Calculations on a 2D slab of Sb₃GaS₄Te₂ with DFT-LDA (remark: doubtful) yield an ionization potential (IP) of 5.2 eV.